At the r²SCAN shifted to the HSE06 gap level, RbPa(BO3)2 (C2/c) shows a long-wavelength refractive index of 1.71, a clamped-ion dielectric permittivity ε(∞) of 2.92, a RI at 589 nm of 1.73, a Δn(λ → ∞) of 0.085, a birefringence (λ = 589 nm) of 0.090 and an Abbe coefficient of 42.